At the DD-PBE0 on HSE06 geometries level, a B–Be defect pair (B<sub>Ga</sub>–Be<sub>i</sub>) in GaN (charge +1, spin 1/2, about Cs symmetry, nucleus: Ga with 4 N at 1.94 to 2.04 Å, 3.29 Å from the atom with the most spin) (remark: this charge is never the stable one; the isotropic part lacks core polarization) shows an A<sub>iso</sub>(⁶⁹Ga) of 325 MHz and a ⁶⁹Ga anisotropic hyperfine parameter b (A∥ = a + 2b) of 10.7 MHz. At the PBEsol on HSE06 geometries level, Hf on Ga's site next to Zn on Ga's site in β-Ga2O3 (C2/m) (charge +1, spin 1/2, on the Ga site with 4 O at a mean 1.84 Å and the Ga site with 6 O at a mean 2.00 Å, about C1 symmetry, nucleus: Ga with 6 O at 1.92 to 2.06 Å, 2.02 Å from the atom with the most spin) (remark: the isotropic part lacks core polarization) shows an A<sub>iso</sub>(⁶⁹Ga) of -43.0 MHz and a ⁶⁹Ga anisotropic hyperfine parameter b (A∥ = a + 2b) of -0.15 MHz.